First-principles data

EAM (force field) gives Ti3Mg2 (space group R-3m) (-0.8% biaxial strain in the (0001) plane) (remark: without LO-TO splitting) a top optical phonon of 329 cm⁻¹. r2SCAN meta-GGA gives monoclinic CaLi2SiSTe3 (space group Cm) a mean distance from the Li site to its 4 nearest neighbours of 2.690 Å. r2SCAN meta-GGA predicts that α-cristobalite GeO2 ([100] axis strained by +2.25%, remaining dimensions unchanged) has a mean distance to the nearest neighbour of 1.744 Å, a shortest distance from O to its first shell of neighbours of 1.743 Å and a longest distance from O to its first shell of neighbours of 1.747 Å. r2SCAN meta-GGA gives orthorhombic YZr3 (space group Pmm2) a Drude plasma energy (mean over directions) of 2.917 eV and a resistivity times mean free path, ρλ (mean over directions) of 22.73 10⁻¹⁶ Ω m². DFT-LDA gives orthorhombic TaVPt6 (space group Cmmm) a theoretical band gap of 0.0 eV. DFT (PBEsol) predicts that rhombohedral Mg3Ga2O6 (space group R3m) (-1.6% (0001) biaxial strain) has a volume of 11 Å³ per atom. SevenNet-l3i5 (machine-learned potential) predicts that LaHg3Al (space group I4mm) has a lowest optical phonon at the zone centre (negative if imaginary) of 14.93 cm⁻¹. DFT (PBEsol) gives monoclinic Cs3Rb3Au2Br4 (space group C2/m) a volume of 43 Å³ per atom.